wurtzite GaN with Mg on 8.33% of the cation sites and Hf on 8.33% of the cation sites, (0001) film at 0% biaxial strain, one quasi-random Ga40Mg4Hf4N48 cell, uniform polarization reversal through the layered hexagonal structure by r²SCAN+rVV10 => average relative displacement of anions and cations on polarization reversal 1.239 Å, mean effective charge of an anion over its switching displacement -2.99 e
nitrogen-doped polar orthorhombic ZrO<sub>2</sub> (space group Pca2_1), N on 3.12% of anion sites, compensating V_O on 1.56% of O sites, (001) orientation, +2% equibiaxial strain, Zr<sub>32</sub>O<sub>61</sub>N<sub>2</sub> simulation cell, homogeneous P reversal via Pbcm, O traversing the metal-ion planes by r²SCAN+rVV10 => average relative displacement of anions and cations on polarization reversal 0.741 Å, mean effective charge of an anion over its switching displacement -2.07 e
Mg-doped, O-deficient Pca2_1 ZrO<sub>2</sub> with Mg on 3.12% of cation sites and O vacancies on 1.56% (charge-compensating) plus 3.12% (uncompensated) of the O sites, 0 GPa, one Zr<sub>31</sub>MgO<sub>61</sub> quasirandom supercell, spatially uniform +P to −P switching, cross-plane oxygen motion through Pbcm by r²SCAN+rVV10 => average relative displacement of anions and cations on polarization reversal 0.730 Å, mean effective charge of an anion over its switching displacement -1.99 e
Mg-Hf co-doped wurtzite AlN with 8.33% Mg and 8.33% Hf on the cation sites, biaxially strained (+3%) (0001) film, single Al<sub>40</sub>Mg<sub>4</sub>Hf<sub>4</sub>N<sub>48</sub> SQS, coherent polarization reversal through the layered hexagonal phase by r²SCAN+rVV10 => average relative displacement of anions and cations on polarization reversal 0.982 Å, mean effective charge of an anion over its switching displacement -3.06 e
polar orthorhombic (Pca21) HfO2 with Sc on 6.25% of the cation sites and compensating vacancies on 1.56% of the O sites, (001) film at -1% biaxial strain, one quasi-random Hf30Sc2O63 cell, uniform polarization reversal with the polar and spacer layers swapping roles by r²SCAN+rVV10 => average relative displacement of anions and cations on polarization reversal 0.555 Å, mean effective charge of an anion over its switching displacement -1.98 e
polar orthorhombic (Pca21) ZrO<sub>2</sub> with Sn on 6.25% of the cation sites, (001) epitaxial film, biaxial strain of +2%, alloy modelled by one Zr<sub>30</sub>Sn<sub>2</sub>O<sub>64</sub> SQS, spatially uniform switching by oxygen transit through the metal planes, via Pbcm by r²SCAN+rVV10 => average relative displacement of anions and cations on polarization reversal 0.776 Å, mean effective charge of an anion over its switching displacement -2.08 e
Ca-Hf co-doped wurtzite GaN with 16.7% Ca and 16.7% Hf on the cation sites, biaxially strained (+2%) (0001) film, single Ga<sub>32</sub>Ca<sub>8</sub>Hf<sub>8</sub>N<sub>48</sub> SQS, coherent polarization reversal through the layered hexagonal phase by r²SCAN+rVV10 => average relative displacement of anions and cations on polarization reversal 1.083 Å, mean effective charge of an anion over its switching displacement -3.14 e
lanthanum- and silicon-doped Pca2_1 HfO<sub>2</sub> with the two dopants on 12.5% and 6.25% of the cation sites respectively and 3.12% of the O sites vacant for charge compensation, no applied stress, Hf<sub>26</sub>La<sub>4</sub>Si<sub>2</sub>O<sub>62</sub> quasirandom supercell (one configuration), homogeneous reversal via polar-spacer layer interchange by r²SCAN+rVV10 => average relative displacement of anions and cations on polarization reversal 0.442 Å, mean effective charge of an anion over its switching displacement -1.94 e
polar orthorhombic Hf<sub>0.5</sub>Zr<sub>0.5</sub>O<sub>2</sub> (space group 29) with cation-site Ba at 3.12% and compensating O vacancies on 1.56% of the O sublattice, (001) epitaxial film, biaxial strain of -2%, alloy modelled by one Zr<sub>16</sub>Hf<sub>15</sub>BaO<sub>63</sub> SQS, spatially uniform switching by oxygen transit through the metal planes, via Pbcm by r²SCAN+rVV10 => average relative displacement of anions and cations on polarization reversal 0.654 Å, mean effective charge of an anion over its switching displacement -1.98 e
aluminum- and gadolinium-doped Pca2_1 HfO<sub>2</sub> with the two dopants on 6.25% and 6.25% of the cation sites respectively and 3.12% of the O sites vacant for charge compensation, no applied stress, Hf<sub>28</sub>Al<sub>2</sub>Gd<sub>2</sub>O<sub>62</sub> quasirandom supercell (one configuration), homogeneous reversal via polar-spacer layer interchange by r²SCAN+rVV10 (remark: the polar phase is strongly distorted) => average relative displacement of anions and cations on polarization reversal 0.360 Å, mean effective charge of an anion over its switching displacement -1.97 e
N,Cl-codoped polar orthorhombic ZrO<sub>2</sub> (Pca2_1) with N on 1.56% and Cl on 1.56% of the anion sites, zero stress, Zr<sub>32</sub>O<sub>62</sub>NCl supercell, homogeneous switching with the polar and spacer layers exchanging roles by r²SCAN+rVV10 => average relative displacement of anions and cations on polarization reversal 0.540 Å, mean effective charge of an anion over its switching displacement -1.95 e
wurtzite-structure ZnO with 25% of its cation sites occupied by Ca, biaxially strained (0%) (0001) film, single Zn<sub>36</sub>Ca<sub>12</sub>O<sub>48</sub> SQS, coherent polarization reversal through the layered hexagonal phase by r²SCAN+rVV10 => average relative displacement of anions and cations on polarization reversal 1.101 Å, mean effective charge of an anion over its switching displacement -2.03 e
wurtzite-structure Al<sub>0.75</sub>Sc<sub>0.25</sub>N with 6.25% cation-site occupancy by zirconium and 2.08% charge-compensating metal-site vacancies, biaxially strained (-2%) (0001) film, single Al<sub>32</sub>Sc<sub>12</sub>Zr<sub>3</sub>N<sub>48</sub> SQS, coherent polarization reversal through the layered hexagonal phase by r²SCAN+rVV10 => average relative displacement of anions and cations on polarization reversal 1.091 Å, mean effective charge of an anion over its switching displacement -2.96 e
carbon-doped polar orthorhombic Hf<sub>0.5</sub>Zr<sub>0.5</sub>O<sub>2</sub> (space group Pca2_1), C on 3.12% of anion sites, compensating V_O on 3.12% of O sites, no applied stress, Hf<sub>16</sub>Zr<sub>16</sub>C<sub>2</sub>O<sub>60</sub> quasirandom supercell (one configuration), homogeneous reversal via polar-spacer layer interchange by r²SCAN+rVV10 => average relative displacement of anions and cations on polarization reversal 0.499 Å, mean effective charge of an anion over its switching displacement -2.02 e
Zn-Hf co-doped wurtzite GaN with 8.33% Zn and 8.33% Hf on the cation sites, biaxially strained (0%) (0001) film, single Ga<sub>40</sub>Zn<sub>4</sub>Hf<sub>4</sub>N<sub>48</sub> SQS, coherent polarization reversal through the layered hexagonal phase by r²SCAN+rVV10 => average relative displacement of anions and cations on polarization reversal 1.245 Å, mean effective charge of an anion over its switching displacement -2.98 e
polar orthorhombic Hf<sub>0.5</sub>Zr<sub>0.5</sub>O<sub>2</sub> (space group 29) with cation-site Ca at 6.25% and compensating O vacancies on 3.12% of the O sublattice, (111) epitaxial film, biaxial strain of 0%, alloy modelled by one Hf<sub>15</sub>Zr<sub>15</sub>Ca<sub>2</sub>O<sub>62</sub> SQS, spatially uniform switching by oxygen transit through the metal planes, via Pbcm by r²SCAN+rVV10 => average relative displacement of anions and cations on polarization reversal 0.703 Å, mean effective charge of an anion over its switching displacement -1.99 e
polar orthorhombic (Pca21) HfO2 with uncompensated vacancies on 3.12% of the O sites, (001) film at -2% biaxial strain, Hf32O62 cell, uniform polarization reversal through the tetragonal structure by r²SCAN+rVV10 => average relative displacement of anions and cations on polarization reversal 0.625 Å, mean effective charge of an anion over its switching displacement -2.01 e
wurtzite AlN with Sr on 4.17% of the cation sites and Hf on 4.17% of the cation sites, stress-free, one quasi-random Al44Sr2Hf2N48 cell, uniform polarization reversal through the layered hexagonal structure by r²SCAN+rVV10 => average relative displacement of anions and cations on polarization reversal 1.168 Å, mean effective charge of an anion over its switching displacement -2.98 e
polar orthorhombic ZrO<sub>2</sub> (space group 29) with cation-site La at 6.25% and compensating O vacancies on 1.56% of the O sublattice, (001) epitaxial film, biaxial strain of -3%, alloy modelled by one Zr<sub>30</sub>La<sub>2</sub>O<sub>63</sub> SQS, spatially uniform switching by oxygen transit through the metal planes, via Pbcm by r²SCAN+rVV10 => average relative displacement of anions and cations on polarization reversal 0.672 Å, mean effective charge of an anion over its switching displacement -1.94 e